Ge2 Te3 in C2/c / HSE / calculated E_gap: 1.17 eV
O3 Sr1 in Aea2 / r²SCAN / density: 3.95 g/cm³ / decomposition energy (negative if stable): 65 meV per atom / cohesive energy Ec: 4.06 eV per atom
Ge1 Sc1 Ta1 in P4/nmm / r2SCAN+rVV10 / elongation of the equilibrium morphology: 1 / flatness of the equilibrium crystal habit: 1.489 / percentage area of the main crystallographic form in the equilibrium habit: 33 % / Wulff-shape surface energy Σγ_hkl A_hkl/ΣA_hkl: 1.86 J/m² / energy of formation of a 5 nm nanocrystal: -0.394 eV per atom / sphericity (Wulff construction): 0.91
Ag1 C2 La1 O6 in Pmc21 / PBE0 / formation energy: -1.91 eV per atom
xenotime-type ScAsO4 / HSE / calculated Eg^dir: 6.02 eV / calculated electronic band gap Eg with SOC included: 6.02 eV
As3 Sb1 Si2 Zn2 in C2 / r2SCANh / net magnetic moment μ: 0.00 μB/atom
Sb2 Sn1 Te4 in R-3m, non-spin-polarized / r2SCAN+rVV10 / calculated Eg^dir: 0.34 eV
Ag2 Hg1 Sn1 Te4 in I-42m, neutral silver monovacancy / r2SCAN+rVV10 / vacancy-induced change in total magnetic moment: 0.00 μB
trirutile-type MgTa2O6 / r²SCAN / STH level depth: 1.83 eV / STH binding energy: 0.43 eV
Au5 In1 Sr1 in I-4m2 / r2SCAN+rVV10 / bulk modulus B0: 107 GPa
Mo1 W1 in Cmmm, (001) surface / the study of adsorption in HSE06 (starting from r2SCAN's structures) (remark: on one of two sides that nearly tie) / E_ads of CO (HSE06): -2.063 eV
Mo2 N1 in P63/mmc, (10-11) surface / r²SCAN / surface energy σ: 2.94 J/m²
hexagonal WC, (11-20) surface / GGA-PBEsol / surface energy σ: 4.17 J/m² [expt.: WC (P-6m2): mean surface energy = 2.8 J/m²]
scheelite-type ThGeO4 / r²SCAN / r2SCAN high-frequency relative permittivity: 4.11
Rh1 Si31 Y16 in Fmm2 / r²SCAN / bulk modulus B0: 91 GPa
CuNb2CS2 in P3m1 / GGA-PBEsol / shear elastic modulus: 78 GPa / elastic modulus (E): 203 GPa